When O-site H (H_O) in a low-density amorphous InGaZnO4 model (4.75 g/cm³) is calculated with HSE06 hybrid DFT (remark: a learned potential made the glass; not checked against measurements; the RPA puts such levels lower in energy; some of its traps are shallow in r2SCAN, and may ionise in a larger cell), the standard deviation of the ε(+1/-1) transition level across defect sites is 0.26 eV and the SD of the (+1/-1) CTL over sites, with any downhill hop taken in both charge states is 0.26 eV.